DFT results

Within DFT-r2SCAN, LiLaAu$_2$ (Fm-3m) is found to have a mean atomic volume of 23 Å³ per atom.

ordered Ba$_{0.5}$Sr$_{0.5}$F$_2$ (P-6) was studied in DFT-r2SCAN, where its mean atomic volume equals 16 Å³ per atom.